According to ωB97M-V/SMD//B3LYP-D4, the first transition state for cleavage of the Ti–O bond in the TiO2 cluster model TiF3-OTi(OH)3 by HF2⁻ in aqueous solution (3 further explicit waters, etchant at 1 mol/L, a path on which the metal first binds the new group; at this point: Ti-F forms and H transfer) has a Wiberg bond order (WBO) of the forming titanium–fluorine bond of 0.06.